Within r2SCAN meta-GGA, Ir2FeSn (P4/mmm) is found to have a density ρ of 15.27 g/cm^3, an E$_{compound}$ − E$_{competing}$ phases of 195 meV per atom, an E$_{coh}$ of 5.58 eV/atom and a density of states at the Fermi level of 0.12 per eV per atom.
NiSb2O6 (P42/mnm) was studied in r2SCAN+U, where its density ρ equals 6.58 g/cm^3 and its E$_{compound}$ − E$_{competing}$ phases equals -163 meV per atom.
Sc$_2$Ca$_2$Na$_{11}$As$_3$ (P$\bar{3}$m1) was studied in r2SCAN meta-GGA, where its density ρ equals 1.72 g/cm^3, its E$_{compound}$ − E$_{competing}$ phases equals 55 meV per atom, its E$_{coh}$ equals 2.31 eV/atom and its density of states at the Fermi level equals 0.39 per eV per atom.
Within r2SCAN meta-GGA, CuPo (P$\bar{3}$m1) is found to have a density ρ of 8.58 g/cm^3, an E$_{coh}$ of 2.98 eV/atom and a density of states at the Fermi level of 0.438 per eV per atom.
CdCu$_2$SiTe$_2$S$_2$ (C2) was studied in r2SCAN meta-GGA, where its density ρ equals 5.25 g/cm^3, its E$_{compound}$ − E$_{competing}$ phases equals 58 meV per atom and its E$_{coh}$ equals 3.40 eV/atom.
LaBaTlSi$_3$O$_9$ (P$\bar{1}$) was studied in r2SCAN meta-GGA, where its density ρ equals 5.11 g/cm^3, its E$_{compound}$ − E$_{competing}$ phases equals 26 meV per atom and its E$_{coh}$ equals 6.21 eV/atom.
Within r2SCAN meta-GGA, Zn$_2$YPr$_2$Ca (P4mm) is found to have a density ρ of 5.25 g/cm^3, an E$_{compound}$ − E$_{competing}$ phases of 33 meV per atom and a density of states at the Fermi level of 1.01 per eV per atom.
AcKS$_2$ (R$\bar{3}$m) was studied in r2SCAN+rVV10, where its density ρ equals 4.47 g/cm^3, its E$_{compound}$ − E$_{competing}$ phases equals -77 meV per atom and its E$_{coh}$ equals 4.92 eV/atom.